Computed values

At the HSE06 level, the (001) surface of Sc3SeS2 [Immm] (22.2 Å film) shows a density of states within about 0.2 eV of the Fermi level of 0.498 states/eV per atom.

According to HSE06, the (101) surface of Zr4PtSi [P4/mcc] (4.2 Å film) has a theoretical band gap of 0.00 eV.

At the r2SCAN level, Ag3VS3Se [#160] shows a lattice constant a of 8.634 Å, a lattice constant c of 10.10 Å, a density of 4.199 g/cm³, a mean distance to the nearest neighbour of 2.342 Å and a mean distance from Ag to its 4 nearest neighbours of 2.515 Å.

According to HSE06, a neutral Ga-on-La antisite (6-fold site) in La5Ga2Sn [I4/mcm] (32-atom cell, from the pure elements) (remark: doubtful: it includes the strain energy of another functional's geometry) has a defect formation energy of 0.12 eV.